First-principles data

| Compound | Symmetry | System | Functional | Remark | Result |
|---|---|---|---|---|---|
| Ru2Al3 intermetallic | #139 | Cu diffusion via vacancies, Al-substitutional, in a pair with V_Al, rich limits at Δμ_i = 0 or zero vacancy formation energy, whichever is reached first, without other compounds | RPBE on r2SCAN geometries | the same calculation in r2SCAN missed its lab check; an upper bound; diffusion in real samples may be far faster | Ru-rich activation energy for diffusion via equilibrium vacancies 2.55 eV; Al-rich activation energy for diffusion via equilibrium vacancies 3.67 eV |
| molybdenum monophosphide | #187 | Ag diffusion via vacancies, P-substitutional, in a pair with V_P, rich limits at Δμ_i = 0 or zero vacancy formation energy, whichever is reached first, without other compounds | r2SCAN | this method missed its lab check; diffusion in real samples may be far faster | Mo-rich activation energy for diffusion via equilibrium vacancies 3.55 eV; P-rich activation energy for diffusion via equilibrium vacancies 4.96 eV |
| TaN | P-6m2 | Sc migration by the vacancy mechanism, on Ta's site, paired with a vacancy of Ta, rich limits set by the pure elements or spontaneous vacancies, ignoring other compounds | PBEsol on r2SCAN geometries | the same calculation in r2SCAN missed its lab check; diffusion in real samples may be far faster | Ta-rich activation energy for diffusion via equilibrium vacancies 7.00 eV; N-rich activation energy for diffusion via equilibrium vacancies 4.33 eV |
| tungsten monocarbide | #187 | Ir diffusion via vacancies, C-substitutional, in a pair with V_C, rich limits at Δμ_i = 0 or zero vacancy formation energy, whichever is reached first, without other compounds | r2SCAN | this method missed its lab check; diffusion in real samples may be far faster | W-rich activation energy for diffusion via equilibrium vacancies 4.96 eV; C-rich activation energy for diffusion via equilibrium vacancies 5.42 eV |
| RuSi | Pm-3m | Cu migration by the vacancy mechanism, on Si's site, paired with a vacancy of Si, rich limits set by the pure elements or spontaneous vacancies, ignoring other compounds | r2SCAN | this method missed its lab check; may not be converged with the cell's size; diffusion in real samples may be far faster | Ru-rich activation energy for diffusion via equilibrium vacancies 2.57 eV; Si-rich activation energy for diffusion via equilibrium vacancies 2.84 eV |
| ZrC | Fm-3m | Au migration by the vacancy mechanism, on Zr's site, paired with a vacancy of Zr, rich limits set by the pure elements or spontaneous vacancies, ignoring other compounds | PBEsol on r2SCAN geometries | the same calculation in r2SCAN missed its lab check; an upper bound; a lower path may be missing; diffusion in real samples may be far faster | Zr-rich activation energy for diffusion via equilibrium vacancies 9.22 eV; C-rich activation energy for diffusion via equilibrium vacancies 8.26 eV |
| titanium trialuminide | #139 | Be diffusion via vacancies, Al-substitutional, in a pair with V_Al, rich limits at Δμ_i = 0 or zero vacancy formation energy, whichever is reached first, without other compounds | optB86b-vdW on r2SCAN geometries | the same calculation in r2SCAN missed its lab check; diffusion in real samples may be far faster | Ti-rich activation energy for diffusion via equilibrium vacancies 2.87 eV; Al-rich activation energy for diffusion via equilibrium vacancies 3.40 eV |
| RuTi intermetallic | #221 | Li diffusion via vacancies, Ti-substitutional, in a pair with V_Ti, rich limits at Δμ_i = 0 or zero vacancy formation energy, whichever is reached first, without other compounds | RPBE on r2SCAN geometries | the same calculation in r2SCAN missed its lab check; may not be converged with the cell's size; an upper bound; diffusion in real samples may be far faster | Ru-rich activation energy for diffusion via equilibrium vacancies 4.77 eV; Ti-rich activation energy for diffusion via equilibrium vacancies 6.25 eV |
| NbSi2 | P6222 | Pd migration by the vacancy mechanism, on Si's site, paired with a vacancy of Si, rich limits set by the pure elements or spontaneous vacancies, ignoring other compounds | PBEsol on r2SCAN geometries | the same calculation in r2SCAN missed its lab check; diffusion in real samples may be far faster | Nb-rich activation energy for diffusion via equilibrium vacancies 2.43 eV; Si-rich activation energy for diffusion via equilibrium vacancies 3.42 eV |
| trinickel silicide | #221 | Y diffusion via vacancies, Ni-substitutional, in a pair with V_Ni, rich limits at Δμ_i = 0 or zero vacancy formation energy, whichever is reached first, without other compounds | r2SCAN | this method missed its lab check; diffusion in real samples may be far faster | Ni-rich activation energy for diffusion via equilibrium vacancies 2.18 eV; Si-rich activation energy for diffusion via equilibrium vacancies 1.60 eV |
| elemental tantalum | #229 | Be diffusion via vacancies, occupying the Ta lattice site, associated with a missing Ta atom | PBEsol on r2SCAN geometries | the same calculation in r2SCAN missed its lab check on differences between solutes | activation energy of diffusion with equilibrium vacancies 3.71 eV; activation energy of diffusion at a fixed vacancy concentration 0.44 eV |
| zirconium(III) nitride | #225 | Y diffusion via vacancies, Zr-substitutional, in a pair with V_Zr, rich limits at Δμ_i = 0 or zero vacancy formation energy, whichever is reached first, without other compounds | RPBE on r2SCAN geometries | the same calculation in r2SCAN missed its lab check; diffusion in real samples may be far faster | Zr-rich activation energy for diffusion via equilibrium vacancies 6.03 eV; N-rich activation energy for diffusion via equilibrium vacancies 4.06 eV |
| Mo3Al intermetallic | #223 | Cd diffusion via vacancies, Mo-substitutional, in a pair with V_Mo, rich limits at Δμ_i = 0 or zero vacancy formation energy, whichever is reached first, without other compounds | r2SCAN | this method missed its lab check; an upper bound; diffusion in real samples may be far faster | Mo-rich activation energy for diffusion via equilibrium vacancies 5.79 eV; Al-rich activation energy for diffusion via equilibrium vacancies 5.44 eV |
| niobium subnitride | #162 | Ir diffusion via vacancies, Nb-substitutional, in a pair with V_Nb, rich limits at Δμ_i = 0 or zero vacancy formation energy, whichever is reached first, without other compounds | r2SCAN | this method missed its lab check; diffusion in real samples may be far faster | Nb-rich activation energy for diffusion via equilibrium vacancies 5.32 eV; N-rich activation energy for diffusion via equilibrium vacancies 3.74 eV |
| Al | Fm-3m | Ni migration by the vacancy mechanism, on Al's site, paired with a vacancy of Al | optB86b-vdW on r2SCAN geometries | the same calculation in r2SCAN missed its lab check on differences between solutes | activation energy of diffusion with equilibrium vacancies 1.38 eV; activation energy of diffusion at a fixed vacancy concentration 0.86 eV |
| dipalladium silicide | #189 | Hf diffusion via vacancies, Pd-substitutional, in a pair with V_Pd, rich limits at Δμ_i = 0 or zero vacancy formation energy, whichever is reached first, without other compounds | r2SCAN | this method missed its lab check; the whole cell distorts, so it may depend on the cell's size; diffusion in real samples may be far faster | Pd-rich activation energy for diffusion via equilibrium vacancies 2.80 eV; Si-rich activation energy for diffusion via equilibrium vacancies 1.76 eV |
| trimolybdenum silicide | #223 | Ge diffusion via vacancies, Mo-substitutional, in a pair with V_Mo, rich limits at Δμ_i = 0 or zero vacancy formation energy, whichever is reached first, without other compounds | RPBE on r2SCAN geometries | the same calculation in r2SCAN missed its lab check; an upper bound; diffusion in real samples may be far faster | Mo-rich activation energy for diffusion via equilibrium vacancies 3.54 eV; Si-rich activation energy for diffusion via equilibrium vacancies 3.13 eV |
| hafnium metal | #194 | Mo diffusion via vacancies, occupying the Hf lattice site, associated with a missing Hf atom | optB86b-vdW on r2SCAN geometries | the same calculation in r2SCAN missed its lab check on differences between solutes | activation energy of diffusion with equilibrium vacancies 2.81 eV; activation energy of diffusion at a fixed vacancy concentration 0.49 eV |
| nickel disilicide | #225 | Pd diffusion via vacancies, Si-substitutional, in a pair with V_Si, rich limits at Δμ_i = 0 or zero vacancy formation energy, whichever is reached first, without other compounds | PBEsol on r2SCAN geometries | the same calculation in r2SCAN missed its lab check; a lower, disordered structure isn't counted; may not be converged with the cell's size; diffusion in real samples may be far faster | Ni-rich activation energy for diffusion via equilibrium vacancies 2.03 eV; Si-rich activation energy for diffusion via equilibrium vacancies 2.70 eV |
| iridium | #225 | Ca diffusion via vacancies, occupying the Ir lattice site, associated with a missing Ir atom | PBEsol on r2SCAN geometries | the same calculation in r2SCAN missed its lab check on differences between solutes | activation energy of diffusion with equilibrium vacancies 4.17 eV; activation energy of diffusion at a fixed vacancy concentration 2.33 eV |
| moly disilicide | #139 | Re diffusion via vacancies, Mo-substitutional, in a pair with V_Mo, rich limits at Δμ_i = 0 or zero vacancy formation energy, whichever is reached first, without other compounds | RPBE on r2SCAN geometries | the same calculation in r2SCAN missed its lab check; may not be converged with the cell's size; a structure wasn't relaxed in its final electronic state; an upper bound; diffusion in real samples may be far faster | Mo-rich activation energy for diffusion via equilibrium vacancies 9.42 eV; Si-rich activation energy for diffusion via equilibrium vacancies 8.04 eV |
| NiAl | Pm-3m | Si migration by the vacancy mechanism, starting from Si on Ni's site and a vacancy of Ni, whose lowest pair has Si moved to Al's site, rich limits set by the pure elements or spontaneous vacancies, ignoring other compounds | RPBE on r2SCAN geometries | the same calculation in r2SCAN missed its lab check; an upper bound; diffusion in real samples may be far faster | Ni-rich activation energy for diffusion via equilibrium vacancies 2.74 eV; Al-rich activation energy for diffusion via equilibrium vacancies 1.70 eV |
| OsAl | Pm-3m | Ru migration by the vacancy mechanism, on Os's site, paired with a vacancy of Os, rich limits set by the pure elements or spontaneous vacancies, ignoring other compounds | PBEsol on r2SCAN geometries | the same calculation in r2SCAN missed its lab check; an upper bound; diffusion in real samples may be far faster | Os-rich activation energy for diffusion via equilibrium vacancies 4.34 eV; Al-rich activation energy for diffusion via equilibrium vacancies 3.63 eV |
| molybdenum monocarbide | #187 | Ag diffusion via vacancies, Mo-substitutional, in a pair with V_Mo, rich limits at Δμ_i = 0 or zero vacancy formation energy, whichever is reached first, without other compounds | optB86b-vdW on r2SCAN geometries | the same calculation in r2SCAN missed its lab check; diffusion in real samples may be far faster | Mo-rich activation energy for diffusion via equilibrium vacancies 8.55 eV; C-rich activation energy for diffusion via equilibrium vacancies 8.10 eV |